Zn3BeTe4 in Pmn21 by r2SCAN+rVV10 → ρ 5.58 g/cc, decomposition energy ΔE<sub>d</sub> (compound minus competing phases) 16 meV atom⁻¹